| Formula | Symmetry | Case | Theory | Result |
|---|---|---|---|---|
| α-Mg₂P₂O₇ | - | - | HSE06 | calculated direct gap E_g^dir 7.33 eV |
| Mn₂₂RuB₆ | #8 | (101̄) facet | r²SCAN | specific surface energy 2.21 J/m^2 |
| Y2NiBC2 | P4/nmm | - | r²SCAN | shear modulus G 79 GPa; tensile modulus 200 GPa |
| Mg3IrO6 | R-3 | - | HSE06 | calculated direct gap E_g^dir 2.05 eV |
| CuAgC | #143 | - | r²SCAN | ΔE vs. competing phases 55 meV atom⁻¹ |
| Li4AlBO2N2 | Pmmn | - | r²SCAN | formation energy from the elements -1.74 eV/atom |
| Li₄MoO₄ | #63 | double counting: following, bands: pbesol, kelvin: 600 | PBEsol+DMFT at 600 K, paramagnetic | DMFT band gap in the paramagnetic phase 1.0 eV; largest screened local moment along one axis from paramagnetic DMFT 1.72 μ_B; maximum DMFT instantaneous local moment √⟨m_z²⟩ 2.10 μ_B |
| Cu2Al2O5 | P2/m | - | r²SCAN | net spin moment 0.00 Bohr magnetons per atom |
| Ti₃Cr₃GaGe₂ | #174 | - | r²SCAN | shear modulus G 79 GPa; tensile modulus 186 GPa |
| Cu₄OI₂ | #12 | - | r²SCAN+rVV10 | volume 22.5 A^3/atom |
| ordered Cs₂Te₀.₂₅Se₀.₇₅ | #221 | - | diffusion Monte Carlo on cohesion (with LDA's fixed nodes) | atomisation energy per atom calculated with diffusion QMC 2.71 eV/atom |
| AgZn2F6 | P42/mnm | - | r²SCAN | net spin moment 0.00 Bohr magnetons per atom |